DFT results

Compound, Symmetry, Theory, Intrinsic S at T = 900 K (DOS scattering model) [μV K⁻¹]
Al3Ba3P5, "R-3c, no. 167", r2SCAN with spin–orbit coupling, 245